{"formula": "Cu", "sg": "Fm-3m", "case": "cleavage through a sheet of Ti on Cu sites in the (111) plane, 4.52 Ti per nm² or 1 per 4 primitive cells of the plane, neutral cell, cut between atomic planes 2.06 Å apart", "xc": "r2SCAN+rVV10 on r2SCAN geometries", "remark": "not checked against measurements", "change in unrelaxed cleavage energy per Ti atom with respect to the pristine crystal [eV]": -0.06, "ideal cleavage strength (rigid separation, estimated at the opening where the r2SCAN stress peaks) [GPa]": 23.9, "relative change in cohesive strength vs. the pure crystal (estimated at the r2SCAN peak-stress separation) [%]": -0.8}
{"formula": "Si", "sg": "Fd-3m", "case": "cleavage through a sheet of Ti on Si sites in the (111) plane, 1.95 Ti per nm² or 1 per 4 primitive cells of the plane, neutral cell, cut between atomic planes 2.36 Å apart", "xc": "PBEsol on rescaled r2SCAN geometries", "remark": "not checked against measurements; may be of another magnetic state", "change in unrelaxed cleavage energy per Ti atom with respect to the pristine crystal [eV]": -0.79, "ideal cleavage strength (rigid separation, estimated at the opening where the r2SCAN stress peaks) [GPa]": 19.8, "relative change in cohesive strength vs. the pure crystal (estimated at the r2SCAN peak-stress separation) [%]": -7.5}
{"formula": "Ru", "sg": "P6_3/mmc", "case": "cleavage through a sheet of Ti on Ru sites in the (0001) plane, 3.95 Ti per nm² or 1 per 4 primitive cells of the plane, neutral cell, cut between atomic planes 2.13 Å apart", "xc": "PBEsol on rescaled r2SCAN geometries", "remark": "not checked against measurements", "change in unrelaxed cleavage energy per Ti atom with respect to the pristine crystal [eV]": -0.26, "ideal cleavage strength (rigid separation, estimated at the opening where the r2SCAN stress peaks) [GPa]": 40.0, "relative change in cohesive strength vs. the pure crystal (estimated at the r2SCAN peak-stress separation) [%]": -5.1}